Computed values

compound & space group & system & functional & result \\
\hline
monoclinic NiCuSe2S2 & P2/m & (110) slab, 8.7 Å film & DFT (PBEsol) & surface energy per unit area 0.3 J/m^2 \\
orthorhombic Sb2Te3 (diantimony tritelluride) & Pnma & - & r²SCAN+D3(BJ) & calculated min. direct gap 0.619 eV \\